Simulation summary

Calculations on Si2As2O [Cmc21] with mBJ yield a m_h* (harmonic average over directions) of 0.724 mₑ.

Calculations on CuAu-ordered GaAlN2 [P-4m2] (+2.4% biaxial strain in the (001) plane, other dimensions held) with PBE+D3(BJ) yield a m_h* (harmonic average over directions) of 0.494 mₑ.

Calculations on GeC [R-3m] (+1.2% uniaxial strain along [0001]) with PBE+D3 yield a m_h* (harmonic average over directions) of 0.311 mₑ.

Calculations on zinc-blende CdS [F-43m] (8 GPa) with r2SCAN meta-GGA yield a m_h* (harmonic average over directions) of 0.348 mₑ. In the lab, CdS (P63mc) at ambient pressure shows a hole mass of 0.8 m_e (300 K).

With DFT-LDA, we obtain for cristobalite-like BPO4 (biaxial ε_∥ = +0.5%, (001) plane) (remark: doubtful) a m_h* (harmonic average over directions) of 2.321 mₑ.

With DFT-LDA, we obtain for Ca3Ga3SnGe2H3 [R3] (remark: doubtful: the gap is so narrow that the bands may be inverted) a m_h* (harmonic average over directions) of 0.171 mₑ.

With PBE+D3, we obtain for zinc-blende MgTe a m_h* (harmonic average over directions) of 0.422 mₑ.

Calculations on K2NiF4-type Ba2SnO4 with r2SCAN meta-GGA (remark: doubtful) yield a m_h* (harmonic average over directions) of 1.782 mₑ.

With DFT (PBEsol), we obtain for ceria (CeO2) (under uniaxial strain of +1% in the [111] direction) (remark: doubtful) a m_h* (harmonic average over directions) of 1.350 mₑ.

Calculations on T2-MgAl2C2 with DFT (PBEsol) yield a m_h* (harmonic average over directions) of 0.615 mₑ.

Calculations on CaCN2 [R-3m] with BLYP yield a m_h* (harmonic average over directions) of 0.899 mₑ.

Calculations on zinc-blende SiGe [F-43m] (-1.5% biaxial strain in the (001) plane, other dimensions held) with DFT (PBE) yield a m_h* (harmonic average over directions) of 0.144 mₑ, a strain-induced change in total energy of 5.758 meV per atom and an average of the two in-plane principal stresses (tension taken as positive) of -2.836 GPa.

With PBE+D3, we obtain for rock-salt KBr [Fm-3m] a m_h* (harmonic average over directions) of 1.348 mₑ.

With DFT (PBE), we obtain for wurtzite AlN [P63mc] (at 1.5 GPa) a m_h* (harmonic average over directions) of 0.656 mₑ.

With DFT (PBEsol), we obtain for GeSiO4 [Cmmm] (using the SnSiO4 cell parameters) a m_h* (harmonic average over directions) of 1.423 mₑ.

With DFT (PBE), we obtain for CaZn2N2 [P-3m1] a m_h* (harmonic average over directions) of 0.242 mₑ.

Calculations on zinc-blende BP [F-43m] (12 GPa) with DFT (PBE) yield a m_h* (harmonic average over directions) of 0.287 mₑ.

With DFT (PBEsol), we obtain for B1 CaS a m_h* (harmonic average over directions) of 0.469 mₑ, a VRH shear modulus G of 41.85 GPa, a Young's modulus (Voigt–Reuss–Hill average) of 102.4 GPa, an elastic stiffness coefficient c11 of 138.7 GPa, an elastic stiffness coefficient c12 of 23.01 GPa and an elastic stiffness coefficient c44 of 33.63 GPa.

With vdW-DF-C09, we obtain for sphalerite ZnTe (under uniaxial strain of +2% in the [111] direction) a m_h* (harmonic average over directions) of 0.182 mₑ, a strain-induced change in total energy of 2.589 meV per atom and a uniaxial normal stress (compression negative) of 1.393 GPa. Measurements on unstrained ZnTe (zinc blende, F-43m) find a hole mass of 0.6 m_e (single value).

Calculations on TiSiC2 [P-4m2] with DFT-LDA (remark: doubtful: the gap is so narrow that the bands may be inverted) yield a m_h* (harmonic average over directions) of 0.747 mₑ.

Calculations on NaSbF6 [Fm-3m] with DFT-LDA (remark: doubtful) yield a m_h* (harmonic average over directions) of 4.226 mₑ.

With revPBE, we obtain for zinc-blende AlAs [F-43m] a m_h* (harmonic average over directions) of 0.240 mₑ.

Calculations on NaNCO [R3m] (at 2.5 GPa) with PW91 yield a m_h* (harmonic average over directions) of 2.375 mₑ.

With PW91, we obtain for alpha-GeTe (biaxial ε_∥ = +1%, (0001) plane) a m_h* (harmonic average over directions) of 0.224 mₑ, a strain-induced change in total energy of 1.480 meV per atom and an average of the two in-plane principal stresses (tension taken as positive) of 0.865 GPa. In the lab, GeTe (R3m) shows a hole mass of 0.3 m_e (2e+20 carriers per cm³, density-of-states).

With optB88-vdW, we obtain for matlockite-type CaFCl (biaxial ε_∥ = -3%, (001) plane) (remark: doubtful) a m_h* (harmonic average over directions) of 5.478 mₑ.

Calculations on ScGaN2 [P3m1] (using the ScInN2 cell parameters) with DFT (PBEsol) (remark: doubtful) yield a m_h* (harmonic average over directions) of 3.105 mₑ.

With rSCAN, we obtain for InAl3P4 [P-4m2] (using the InGa3P4 cell parameters) a m_h* (harmonic average over directions) of 0.339 mₑ.

With revPBE, we obtain for halite (NaCl) (2 GPa) a m_h* (harmonic average over directions) of 1.240 mₑ.

With DFT (PBE), we obtain for ScAlN2 [P4/mmm] (-1.5% uniaxial strain along [110], other dimensions held) a m_h* (harmonic average over directions) of 0.282 mₑ, a strain-induced change in total energy of 3.086 meV per atom and a uniaxial normal stress (compression negative) of -6.384 GPa.

With GLLB-SC, we obtain for GaBP2 [P-4m2] a m_h* (harmonic average over directions) of 0.259 mₑ.

Calculations on BeZnS2 [P3m1] (+2% uniaxial strain along [0001], other dimensions held) with DFT-LDA yield a m_h* (harmonic average over directions) of 0.522 mₑ, a strain-induced change in total energy of 3.833 meV per atom and a uniaxial normal stress (compression negative) of 3.934 GPa.

With DFT-LDA, we obtain for PbCl2 [Fm-3m] (using the BaCl2 cell parameters) a m_h* (harmonic average over directions) of 1.709 mₑ.